Ir₇RhNi₂ [#156] was studied in MACE-MPA-0 (machine-learned potential), where its atomic volume equals 13.8 A^3/atom. Within rVV10, TaSn₂S₆ [#148] is found to have a bulk modulus K of 37 GPa. Zr₄FeNi [#97] was studied in mBEEF, where its calculated VBM–CBM gap equals 0.00 eV. Within r2SCAN, Ba3Ti2O7 [Imm2] is found to have a formation energy from the elements of -3.38 eV atom⁻¹. delafossite AgInO₂ [#166] ((112̄0) biaxial strain, ε = -1%) was studied in r2SCAN, where its conduction-band effective mass equals 0.33 m0. Within TM, Sr₃Pt [#182] (remark: doubtful: the average over energy may be far from the value at the Fermi level itself, and can even change the other way) is found to have a mean density of states in a window of roughly ±0.2 eV centred on EF of 0.601 states/eV per atom. Within HSE06, Tl₂MnSnTe₄ [#121] is found to have a calculated VBM–CBM gap of 1.09 eV. Within r2SCAN, HfTi7B4N4 [Cm] is found to have a formation energy from the elements of -1.46 eV atom⁻¹.